Computed values

Formula, Space group, Case, Functional, Remark, Result
Ti2VSi3, #38, "biaxially strained by +1.6% in the (100) plane, cell otherwise fixed", DFT (PBEsol), -, theoretical band gap 0.00 eV
TiSiC2, P3m1, at 9 GPa, PET-OMAD-S (machine-learned potential), -, volume 11.1 Å³ per atom
Mg2LaNbO6, #146, -, B1WC, -, theoretical smallest direct gap 5.146 eV
CuCdGaS3, Cm, -, HSE06 hybrid DFT, -, theoretical band gap 1.41 eV
Sr2Ru2NiIrAs4, #21, -, DFT (PBEsol), without LO-TO splitting, highest zone-center phonon 277 cm⁻¹
Cd2SnSSe2, P3m1, -, AM05, doubtful, electron effective mass 0.66 electron masses
MgYAu2Cd2, P-3m1, -, r2SCAN meta-GGA, -, density 9.574 g/cm³; mean distance to the nearest neighbour 2.867 Å; lattice constant a 4.726 Å; lattice constant c 6.565 Å; mean distance from the Cd site to its 10 nearest neighbours 3.041 Å
LuSc2AlN4, #160, -, DFT (PBEsol), -, lowest optical phonon at the zone centre (negative if imaginary) 106.4 cm⁻¹